First-principles data

r²SCAN+rVV10 gives Cr2Ge3O10 (space group Cm) a formation energy from the elements of -2.01 eV atom⁻¹.

DFT-r2SCAN predicts that PdSr₃Sb₃ (space group C2/m) (without spin polarization) has a formation energy from the elements of -1.03 eV atom⁻¹.

r²SCAN+rVV10 gives Cr₂SiBi (space group P1̄) a formation energy from the elements of -0.06 eV atom⁻¹.

DFT-r2SCAN predicts that Ta₂Mg₂O₅ (space group P1̄) has a formation energy from the elements of -2.74 eV atom⁻¹.